Simulation summary

At the EAM (force field) level, AuAg2Pd4 [C2] shows a bulk modulus of 163 GPa.
According to rVV10, ordered In0.5Ga0.5S0.5Te0.5 [R3m] has a bulk modulus of 29 GPa.